Q: What does r2SCAN meta-GGA give for O₅SiTi₂ (I4₁/amd)?
A: The maximum local magnetic moment is 0.49 Bohr magnetons, the magnetic polarization J is 0.00 T and the magnetic energy difference ΔE = E_other − E_FM (lowest-energy other order) is -55 meV per magnetic atom.

Q: What does r2SCAN+U give for orthorhombic LaO₃Ti (Pnma)?
A: The maximum local magnetic moment is 0.65 Bohr magnetons, the magnetic polarization J is 0.00 T and the magnetic energy difference ΔE = E_other − E_FM (lowest-energy other order) is -6 meV per magnetic atom.
In the lab, it shows an ordered moment of 0.46 μB (orthorhombic, for Ti). In the lab, LaO3Ti (phase not stated) shows a saturation moment per atom of 0.0014 μB (4.2 K, weak ferromagnet).

Task: estimate the r2SCAN+U result for Cr₂O₆V (P4₂/mnm).
Answer: maximum local magnetic moment 2.09 Bohr magnetons, magnetic polarization J 0.67 T, absolute spin polarisation at the Fermi level 100 % and magnetic energy difference ΔE = E_other − E_FM (lowest-energy other order) 40.7 meV per magnetic atom

Task: estimate the r2SCAN+U result for F₅Mn₄N (P1).
Answer: maximum local magnetic moment 4.04 Bohr magnetons, magnetic polarization J 0.00 T and magnetic energy difference ΔE = E_other − E_FM (lowest-energy other order) -75 meV per magnetic atom

Task: estimate the r2SCAN meta-GGA result for B₆NpReU (Pbam).
Answer: maximum local magnetic moment 2.35 Bohr magnetons and magnetic energy difference ΔE = E_other − E_FM (lowest-energy other order) -85 meV per magnetic atom

Q: What does r2SCAN+U give for Br₆CoZr (P3̄1c) (remark: the magnetic order is undecided)?
A: The maximum local magnetic moment is 2.67 Bohr magnetons, the magnetic polarization J is 0.00 T and the magnetic energy difference ΔE = E_other − E_FM (lowest-energy other order) is 0.0 meV per magnetic atom.

Q: What does r2SCAN meta-GGA give for LiNi2NbO6 (R3)?
A: The maximum local magnetic moment is 1.46 Bohr magnetons, the magnetic polarization J is 0.24 T and the magnetic energy difference ΔE = E_other − E_FM (lowest-energy other order) is 6 meV per magnetic atom.

Q: What does r2SCAN meta-GGA give for La₂Mn₃O₃P₃Y (Pmmn)?
A: The maximum local magnetic moment is 3.68 Bohr magnetons and the magnetic polarization J is 0.00 T.